## Cd3Ga2SnO8 (Cm)
DFT (PBE) results
average distance between Ga and its 5 nearest neighbours: 1.983 Å